Calculated properties

| crystal | symmetry | theory | result |
|---|---|---|---|
| YBiFe2O6 | R3 | r²SCAN+U | field gradient Vzz (Y) 6.95 ×10²¹ V/m²; field gradient's asymmetry (Y) 0.00; field gradient Vzz (Bi) -7.46 ×10²¹ V/m²; field gradient's asymmetry (Bi) 0.00; quadrupole coupling size (Bi) 76.1 MHz; highest NQR line (Bi) 12.7 MHz |
| RbYSnTe3 | P2_1/m | r²SCAN+rVV10 | field gradient Vzz (Rb) -2.32 ×10²¹ V/m²; field gradient's asymmetry (Rb) 0.46; quadrupole coupling size (Rb) 7.49 MHz; highest NQR line (Rb) 3.88 MHz; field gradient Vzz (Y) -0.94 ×10²¹ V/m²; field gradient's asymmetry (Y) 0.89 |
| MgNiAl9 | P6_3/mmc | r2SCAN | field gradient Vzz (Mg) -0.10 ×10²¹ V/m²; field gradient's asymmetry (Mg) 0.00; quadrupole coupling size (Mg) 0.496 MHz; highest NQR line (Mg) 0.149 MHz; field gradient Vzz (Ni) -0.69 ×10²¹ V/m²; field gradient's asymmetry (Ni) 0.00 |
| K2CeTe3O12 | R-3m | r2SCAN | field gradient Vzz (K) 0.21 ×10²¹ V/m²; field gradient's asymmetry (K) 0.00; quadrupole coupling size (K) 0.299 MHz; highest NQR line (K) 0.150 MHz; field gradient Vzz (Ce) -19.7 ×10²¹ V/m²; field gradient's asymmetry (Ce) 0.00 |
| CaZn2In | Pmma | r2SCAN | field gradient Vzz (Ca) 0.50 ×10²¹ V/m²; field gradient's asymmetry (Ca) 0.22; quadrupole coupling size (Ca) 0.495 MHz; highest NQR line (Ca) 0.106 MHz; field gradient Vzz (In) -4.39 ×10²¹ V/m²; field gradient's asymmetry (In) 0.06 |
| RbKNbCl6 | P-31c | r²SCAN+rVV10 | field gradient Vzz (Cl) 8.77 ×10²¹ V/m²; field gradient's asymmetry (Cl) 0.50; quadrupole coupling size (Cl) 17.3 MHz; highest NQR line (Cl) 9.02 MHz |
| HfFe6Sn6 | P6/mmm | r2SCAN | field gradient Vzz (Hf) -6.59 ×10²¹ V/m²; field gradient's asymmetry (Hf) 0.00; quadrupole coupling size (Hf) 537 MHz; highest NQR line (Hf) 115 MHz; field gradient Vzz (Fe) 3.49 ×10²¹ V/m²; field gradient's asymmetry (Fe) 0.83 |
| MgAg6Sn | P4/mmm | r2SCAN | field gradient Vzz (Mg) -0.59 ×10²¹ V/m²; field gradient's asymmetry (Mg) 0.00; quadrupole coupling size (Mg) 2.82 MHz; highest NQR line (Mg) 0.845 MHz; field gradient Vzz (Sn) -1.19 ×10²¹ V/m²; field gradient's asymmetry (Sn) 0.00 |
| Sr2Ag4Sn3Ge | P-4m2 | r2SCAN | field gradient Vzz (Sr) 1.97 ×10²¹ V/m²; field gradient's asymmetry (Sr) 0.18; quadrupole coupling size (Sr) 14.5 MHz; highest NQR line (Sr) 2.42 MHz; field gradient Vzz (Ge) -8.51 ×10²¹ V/m²; field gradient's asymmetry (Ge) 0.00 |
| FrGa3Cl8 | C2/m | r²SCAN+rVV10 | field gradient Vzz (Fr) 17.8 ×10²¹ V/m²; field gradient's asymmetry (Fr) 0.98 |
| NbMn4Zn | F-43m | r2SCAN | field gradient Vzz (Nb) -3.26 ×10²¹ V/m²; field gradient's asymmetry (Nb) 0.00; quadrupole coupling size (Nb) 25.2 MHz; highest NQR line (Nb) 4.20 MHz; field gradient Vzz (Mn) -3.58 ×10²¹ V/m²; field gradient's asymmetry (Mn) 0.70 |
| Hf2ZrPd4As4 | Pm | r2SCAN | field gradient Vzz (Zr) 4.78 ×10²¹ V/m²; field gradient's asymmetry (Zr) 0.79; quadrupole coupling size (Zr) 20.3 MHz; highest NQR line (Zr) 5.57 MHz |
| Sr2Pt3SnGe4 | P-4m2 | r2SCAN | field gradient Vzz (Sr) 2.26 ×10²¹ V/m²; field gradient's asymmetry (Sr) 0.82; quadrupole coupling size (Sr) 16.7 MHz; highest NQR line (Sr) 2.62 MHz; field gradient Vzz (Sn) -17.2 ×10²¹ V/m²; field gradient's asymmetry (Sn) 0.00 |
| LaScNi2As2 | P-3m1 | r2SCAN | field gradient Vzz (La) -3.06 ×10²¹ V/m²; field gradient's asymmetry (La) 0.00; quadrupole coupling size (La) 15.2 MHz; highest NQR line (La) 3.26 MHz; field gradient Vzz (Sc) 0.17 ×10²¹ V/m²; field gradient's asymmetry (Sc) 0.00 |
| BiGa2RuO8 | Cmmm | r2SCAN | field gradient Vzz (Bi) 32.7 ×10²¹ V/m²; field gradient's asymmetry (Bi) 0.69; quadrupole coupling size (Bi) 334 MHz; highest NQR line (Bi) 53.4 MHz; field gradient Vzz (Ga) 3.57 ×10²¹ V/m²; field gradient's asymmetry (Ga) 0.19 |
| K2LiMn(CO3)(PO4) | P21/m | r²SCAN+U | field gradient Vzz (K) 1.85 ×10²¹ V/m²; field gradient's asymmetry (K) 0.80; quadrupole coupling size (K) 2.70 MHz; highest NQR line (K) 1.49 MHz; field gradient Vzz (Li) -0.48 ×10²¹ V/m²; field gradient's asymmetry (Li) 0.40 |